Calculated properties

With DFT-PBE, we obtain for Al4SnGeSi2O14 (Cm, monoclinic) (remark: doubtful: the cell and its end members may not have kept one structure) an energy of mixing ΔE_mix (reference states: Al2GeSiO7 and Al2SnSiO7, both in space group Cm) of 8.217 meV per atom.
Measurements on bulk GaS (hexagonal layered, P63/mmc) find a smallest direct gap of 3.1 eV. Calculations on an isolated sheet of GaS (R3m, rhombohedral) (N = 2 layers) with DFT (LDA) yield a calculated lowest direct band-gap energy E_dir of 2.225 eV.
Calculations on a (100) film of W2MoSi6 (about 12 Å thick ({112} on the underlying tetragonal axes), with As for the outermost Si) with SCAN yield a density of states within about 0.2 eV of the Fermi energy of 0.376 states/eV per atom.
With DFT-r2SCAN, we obtain for IrCo3Si4 (R3, rhombohedral) an a-axis lattice constant of 6.339 Å and a unit-cell edge length c of 7.794 Å.
With DFT (LDA), we obtain for HfSnS4 (Imma, orthorhombic) an E_f of -1.09 eV atom⁻¹.
Calculations on the Ga_Si defect in fluorite-type CoSi2 (Fm-3m, cubic) (on 1 of 16 sublattice sites) with DFT-PBE yield a density of states within about 0.4 eV of the Fermi energy of 0.395 states/eV per atom.
Calculations on GaB2N3 (100) (Imm2, orthorhombic) (5.4 Å thick layer) with rSCAN (remark: doubtful: it includes the strain energy of another functional's geometry) yield a surface energy per unit area of 1.66 J m-2.
Calculations on CaPbHfTiO6 (Pm) with DFT-HSE06 (remark: doubtful: it includes the strain energy of another functional's geometry) yield an energy of mixing ΔE_mix (reference states: CaPbTi2O6 and CaPbHf2O6, both in space group Pmm2) of 9.859 meV per atom.
With DFT-PBEsol, we obtain for Cu2InAlO4 (R-3m, rhombohedral) an effective mass of electrons of 0.53 m₀.
Calculations on InB5N6 (Cm) with DFT-PBEsol yield a density of 4.478 g/cc, a mean nearest-neighbour (NN) spacing of 1.540 Å, an a-axis lattice constant of 11.63 Å, a cell length b of 2.610 Å, a unit-cell edge length c of 6.212 Å and a β angle of the conventional unit cell of 96.04 degrees.
Calculations on a sheet of Hf4TiSe10 (C2/m) (2 layers) with PBE+D3(BJ) yield a cleavage energy Ecl of 0.47 J m-2.
With DFT-PBEsol, we obtain for FeSb2 (001) (Pnnm, orthorhombic) (4.7 Å thick layer) (remark: doubtful) a density of states within about 0.2 eV of the Fermi energy of 1.177 states/eV per atom.